KNO$_2$Zr$_2$ (P$\bar{3}$m1, #164) / r²SCAN / shear modulus μ: 76 GPa / modulus of elasticity: 194 GPa
CuRuTi$_2$ (P4/mmm, #123) / r²SCAN / shear modulus μ: 58 GPa / modulus of elasticity: 158 GPa
CrNi$_3$O$_{12}$S$_2$ (P$\bar{1}$, #2) / r2SCAN+rVV10 / shear modulus μ: 60 GPa / modulus of elasticity: 150 GPa
Cs3Na2Ti8O18 (C2/m) / r²SCAN / shear modulus μ: 26 GPa / modulus of elasticity: 68 GPa
CdCuLiS$_2$Se$_2$Si (Pc, #7) / r2SCAN+rVV10 / shear modulus μ: 21 GPa / modulus of elasticity: 57 GPa
Sr2GeSi (Amm2, No. 38) / r2SCAN+rVV10 / shear modulus μ: 33 GPa / modulus of elasticity: 81 GPa
BaYGe (Pnma) / r²SCAN / shear modulus μ: 21 GPa / modulus of elasticity: 53 GPa
HfLa$_2$NiO$_6$ (P2$_1$/c, #14) / r2SCAN+U+rVV10 / shear modulus μ: 74 GPa / modulus of elasticity: 195 GPa
InNaSe$_6$TeZr (C2, #5) / r2SCAN+rVV10 / shear modulus μ: 17 GPa / modulus of elasticity: 42 GPa
C$_{15}$Hf$_8$Sc$_4$Ta$_4$ (P2/c, #13) / r²SCAN / shear modulus μ: 173 GPa / modulus of elasticity: 412 GPa
Sc2TaC2 (P-3m1) / r²SCAN / shear modulus μ: 88 GPa / modulus of elasticity: 218 GPa
Na$_8$GdGa$_6$Ge$_5$O$_{24}$(CH$_4$)(BH$_4$) (P2, #3) / r²SCAN / shear modulus μ: 15 GPa / modulus of elasticity: 40 GPa
NaHf2Ta2Al13Si (P4/nmm) / r²SCAN / shear modulus μ: 80 GPa / modulus of elasticity: 190 GPa
NbTcTi (I4mm, #107) / r²SCAN / shear modulus μ: 88 GPa / modulus of elasticity: 228 GPa
As$_4$Ga$_2$GeZn (I$\bar{4}$, #82) / r²SCAN / shear modulus μ: 46 GPa / modulus of elasticity: 113 GPa
NiHf(BO3)2 (R-3) / r2SCAN+U / shear modulus μ: 88 GPa / modulus of elasticity: 225 GPa